{"compound": "CeCdV2O8", "space_group": "No. 119", "method": "HSE06", "calculated energy gap [eV]": 3.2}
{"compound": "Sc3In5Sn4", "space_group": "No. 47", "method": "r2SCAN", "bulk modulus K [GPa]": 65}
{"compound": "SiF4", "space_group": "No. 217", "method": "r²SCAN+D4", "formation energy from the elements [eV atom⁻¹]": -3.4}
{"compound": "VMnCoB2", "space_group": "No. 44", "method": "r2SCAN", "bulk modulus K [GPa]": 242}